{"formula": "amorphous InGaZnO4 (cooled at 3 K/ps)", "case": "O atom (bonded to 2 In, 1 Ga and 1 Zn; 3.79 Å from the defect) at interstitial H (charge -1; as a hydroxyl; nearest metals Ga at 2.4 Å, In at 2.5 Å, In at 2.8 Å, In at 3.2 Å and Zn at 3.3 Å)", "xc": "HSE06 on r2SCAN geometries", "remark": "such values missed their lab check; a learned potential made the glass; it may ionize in a larger cell; metals trap two of the electrons, and in HSE06 such forms are almost never as stable as charge +1; includes a lasting rearrangement of the glass", "¹⁷O QCC (C_Q) [MHz]": -3.62}